Simulation summary

Compound; Case; Method; Remark; Mixing enthalpy ΔH_mix with respect to CdZnCl4 and HgZnCl4 in the same 2D structure [meV atom⁻¹]
CdHgZn2Cl8; nanosheet; PBEsol; doubtful: it includes the strain energy of another functional's geometry; 0.641